DFT results

- Al1 Pd1 Zr2, slab model of the (110) surface, approx. thickness 11 Å, Si instead of the outermost Al: hybrid DFT (HSE06) theoretical energy gap 0.0 eV
- Hf4VGa3 (space group I4/mcm), (100) surface, 10.4 Å film: hybrid DFT (HSE06) theoretical energy gap 0.0 eV
- BiGaO3 (space group Pcca): DSH (remark: doubtful: the k-points may have missed a band edge, or a crossing of bands) theoretical energy gap 3.8 eV
- F3 K1 Li2 (space group #139), (100) face, thickness t = 9.4 Å: DFT (LDA) theoretical energy gap 6.0 eV